Calculated properties

Compound; Symmetry; System; Functional; Remark; Cell spin magnetic moment [μ_B]; Largest on-site spin moment [μ_B]
Hf2ZrS5Se; P3m1; Cl substituting for S (site 4 of 5), 1 in 20; hybrid DFT (HSE06); doubtful; 0.500; 0.065